Computed values

crystal  space group  system  theory  remark  Seebeck coefficient at 300 K (doping 1e+18 per cm³) [μV/K]  Seebeck coefficient at 300 K (doping 1e+19 per cm³) [μV/K]  Seebeck coefficient at 300 K (doping 1e+20 per cm³) [μV/K]  Seebeck coefficient at 300 K (doping 1e+21 per cm³) [μV/K]
monoclinic InAlSe$_{2}$  C2/c, monoclinic  p-type conduction  r2SCAN + spin-orbit coupling  The undoped crystal's own electrons and holes change the coefficient by 10 μV/K or more up to 10¹⁸ per cm³ at 600 K and up to 10¹⁹ at 900 K, and the second set's often at heavier doping and lower temperature too. Those values, of which some even have their sign reversed, hang on the gap, and on giving electrons and holes the same relaxation time. r2SCAN usually makes a gap too narrow. HSE06 gives these bands a gap of 0.56 eV  452  259  98  31
tetragonal Sc$_{2}$O$_{2}$Te  I4/mmm, tetragonal  p-type conduction  HSE06 + spin-orbit coupling  -  598  400  203  42
monoclinic SnGe$_{2}$O$_{6}$  C2/c, monoclinic  p-type conduction  HSE06 + spin-orbit coupling  -  687  489  296  129
hexagonal tungsten diselenide (WSe$_{2}$)  P$\bar{6}$m2, hexagonal  electron carriers  r2SCAN + spin-orbit coupling  The undoped crystal's own electrons and holes change the coefficient by 10 μV/K or more up to 10¹⁸ per cm³ at 900 K, and the second set's often at heavier doping and lower temperature too. Those values hang on the gap, and on giving electrons and holes the same relaxation time. r2SCAN usually makes a gap too narrow. HSE06 gives these bands a gap of 1.46 eV  -549  -354  -177  -63
ZrSi2O6  C2/c  holes  HSE06 + spin-orbit coupling  -  722  523  326  145
monoclinic GeAsP  P2$_{1}$, monoclinic  electron carriers  r2SCAN + spin-orbit coupling  The undoped crystal's own electrons and holes change the coefficient by 10 μV/K or more up to 10¹⁸ per cm³ at 900 K, and the second set's often at heavier doping and lower temperature too. Those values hang on the gap, and on giving electrons and holes the same relaxation time. r2SCAN usually makes a gap too narrow. HSE06 gives these bands a gap of 1.42 eV  -441  -251  -96  -33
monoclinic Cu$_{2}$HgSiTe$_{2}$S$_{2}$  C2, monoclinic  p-type conduction  HSE06 + spin-orbit coupling  -  383  200  81  68
tetragonal barium triselenide (BaSe$_{3}$)  P$\bar{4}$2$_{1}$m, tetragonal  p-type conduction  HSE06 + spin-orbit coupling  -  597  404  246  143
trigonal Ge$_{2}$As$_{2}$Te$_{5}$  P$\bar{3}$m1, trigonal  electron carriers  HSE06 + spin-orbit coupling  -  -459  -269  -107  -54
BaHf2O6Sr  I-42m  holes  HSE06 + spin-orbit coupling  -  744  546  348  157
orthorhombic SrYAgSe$_{3}$  Cmcm, orthorhombic  electron carriers  r2SCAN + spin-orbit coupling  -  -470  -276  -111  -33
rhombohedral platinum(IV) sulfide (PtS$_{2}$)  R$\bar{3}$m, rhombohedral  electron carriers  r2SCAN + spin-orbit coupling  The undoped crystal's own electrons and holes change the coefficient by 10 μV/K or more up to 10¹⁸ per cm³ at 900 K, and the second set's often at heavier doping and lower temperature too. Those values hang on the gap, and on giving electrons and holes the same relaxation time. r2SCAN usually makes a gap too narrow. HSE06 gives these bands a gap of 1.77 eV  -591  -394  -208  -77